Computed values

1. AlAsSe3 (P2_1, #4): r2SCAN+rVV10 magnetic moment per atom 0.0 μB per atom
2. TiMn6Sn6 (P6/mmm, #191): r2SCAN meta-GGA (remark: the magnetic order is undecided) magnetic moment per atom 0.0 μB per atom
3. Mg32Si15B (Im-3m, #229): r2SCANh magnetic moment per atom 0.0 μB per atom
4. ordered K2Sn0.125Si0.875SeS2 (Cm, #8): r2SCAN+rVV10 magnetic moment per atom 0.0 μB per atom
5. MnVO4 (Imma): r2SCAN meta-GGA magnetic moment per atom 0.0 μB per atom
6. MnAs2O6 (P-31m): r2SCAN meta-GGA magnetic moment per atom 0.0 μB per atom
7. HoZn16Hf7O32 (C2/m, #12): r2SCANh (remark: 4f moments left out) magnetic moment per atom 0.0 μB per atom
8. Ag2MgSnTe4 (I-4, #82): r2SCAN meta-GGA magnetic moment per atom 0.0 μB per atom
9. NaAlSi3O8 (P-1, #2): r2SCAN meta-GGA magnetic moment per atom 0.0 μB per atom
10. LaFe4Al8 (I4/mmm, #139): r2SCAN meta-GGA magnetic moment per atom 0.0 μB per atom
11. K2SiP2 (Ibam, #72): r2SCAN+rVV10 magnetic moment per atom 0.0 μB per atom
12. HgCd2 (I4/mmm): r2SCAN+rVV10 magnetic moment per atom 0.0 μB per atom
13. NaMg6GaO8 (P4/mmm, #123): r2SCAN meta-GGA magnetic moment per atom 0.0 μB per atom
14. AgMg15Si16O48 (Cmm2): r2SCAN meta-GGA (remark: the magnetic order is undecided) magnetic moment per atom 0.0 μB per atom
15. MgZn15Si8O32 (C2): r2SCANh magnetic moment per atom 0.0 μB per atom
16. ScTi3N (Pmn2_1, #31): r2SCAN meta-GGA magnetic moment per atom 0.0 μB per atom
17. AgV2S4 (P3m1, #156): r2SCAN+rVV10 magnetic moment per atom 0.0 μB per atom
18. CaZnOS (P6_3mc, #186): HSE06 hybrid DFT magnetic moment per atom 0.0 μB per atom
19. Mg11Cd4BeTe16 (I-42m, #121): HSEsol magnetic moment per atom 0.0 μB per atom
20. Nb5Si3 (I4/mcm, #140): r2SCAN meta-GGA magnetic moment per atom 0.0 μB per atom
21. NaNbO3 (R3c): HSEsol magnetic moment per atom 0.0 μB per atom
22. RbTbTe2 (R-3m, #166): r2SCAN+rVV10 (remark: 4f moments left out) magnetic moment per atom 0.0 μB per atom
23. Be15FeO16 (Cm, #8): r2SCAN meta-GGA (remark: the magnetic order is undecided) magnetic moment per atom 0.1 μB per atom
24. BiSc15In32O72 (P3): r2SCAN meta-GGA magnetic moment per atom 0.0 μB per atom
25. Sc16AlGe15O56 (R-3m, #166): r2SCAN meta-GGA magnetic moment per atom 0.0 μB per atom
26. Ag2Cu2O3 (I41/amd): r2SCAN meta-GGA magnetic moment per atom 0.0 μB per atom
27. HfPdGa (P-62m, #189): r2SCAN meta-GGA magnetic moment per atom 0.0 μB per atom
28. Lu4N2S3 (C2/m): r2SCAN meta-GGA magnetic moment per atom 0.0 μB per atom
29. La5AuTe4 (I4/mmm, #139): r2SCAN+rVV10 magnetic moment per atom 0.0 μB per atom
30. Ca23ZnTi4O32 (Cmmm, #65): PBE0 magnetic moment per atom 0.0 μB per atom
31. HfTiAs (I4/mmm, #139): r2SCAN meta-GGA magnetic moment per atom 0.0 μB per atom
32. Sc2ZrN2 (Immm, #71): r2SCAN+rVV10 magnetic moment per atom 0.0 μB per atom